Task: estimate the HSE06 result for the (10-10) facet of AsTe2 (P-3m1) (t_film = 14.3 Å).
Answer: workfunction 4.67 eV

Q: What does BEEF-vdW give for the (1 1 0) facet of RuPdGa2 (Fm-3m) (t_film = 4.3 Å)?
A: The workfunction is 4.77 eV.